First-principles data

rev-vdW-DF2 predicts that IRb (#140) has a net spin moment of 0.00 Bohr magnetons per atom. DFT (r2SCAN) gives AgSiBO4 (I-4) a net spin moment of 0.00 Bohr magnetons per atom. hybrid DFT (HSE06) gives Na2Sr2OTe2 (I4/mmm) a theoretical VBM–CBM gap of 2.74 eV. r2SCAN+rVV10 gives Br₂NZr₂ (#164) an atomic volume of 19.6 Å^3/atom. DFT-PBE gives MnNaS₆Sn₂ (#149) a net spin moment of 0.00 Bohr magnetons per atom. DFT (r2SCAN) gives ZrCu (Cm) a theoretical VBM–CBM gap of 0.00 eV. r2SCAN+rVV10 gives KS₂Ti (#166) a ρ_calc of 3.04 g/cm3, a ΔE vs. competing phases of 20 meV atom⁻¹, an E_coh per atom of 4.61 eV per atom and a N(EF) of 0.28 per eV per atom. r2SCAN+rVV10 gives CsF₂O₂Ta (#123) a net spin moment of 0.00 Bohr magnetons per atom.